Simulation summary

When the (100) surface of Hg5Se3Te2 (Imm2) (8.9 Å film) is calculated with HSE06 hybrid DFT (remark: doubtful: the cells may differ in a second way, such as a distortion that only some of them made, so their differences needn't come from the stated change), the calculated band-gap energy is 1.3 eV. We ran HISS on the rhombohedral ZnCd4S5 (11-20) surface (R3m) (4.0 Å thick film) and found that its calculated band-gap energy is 3.6 eV.